DFT results

SnHfS₂Te₂ in #10, nanosheet, layer number N = 1 | SOGGA | density of states within about 0.2 eV of the Fermi level 0.144 states/eV per atom
PdIn2 in Fddd, (010) surface, 12.3 Å film | DFT-PBEsol | density of states within about 0.2 eV of the Fermi level 0.428 states/eV per atom
ScTiIrNi in F-43m, (110) surface, 8.8 Å film | DFT-r2SCAN | density of states within about 0.2 eV of the Fermi level 0.737 states/eV per atom
(0 1 0) CrZr₂N₃ surface in #71, 9.0 Å thick | DFT-PBEsol | density of states within about 0.2 eV of the Fermi level 0.265 states/eV per atom | spin polarisation near the Fermi level -53.00 % | largest spin moment on one atom 2.569 μB
SmNaSe₂ in #166 | DFT-r2SCAN | density of states within about 0.2 eV of the Fermi level 0.631 states/eV per atom | mean Fermi velocity 1.025 10⁵ m/s | spin polarisation near the Fermi level 99.94 % | largest spin moment on one atom 5.016 μB
(1 0 0) Zn₅Zr₂Sc surface in #139, 8.9 Å thick | DFT-PBEsol | density of states within about 0.2 eV of the Fermi level 0.770 states/eV per atom
(1 0 0) SnNi₆TeSe surface in #107, 3.7 Å thick | DFT-PBEsol | density of states within about 0.2 eV of the Fermi level 1.154 states/eV per atom
TaSe2 in P-6m2, sheet, 1 layer | r2SCAN+rVV10 | density of states within about 0.2 eV of the Fermi level 0.780 states/eV per atom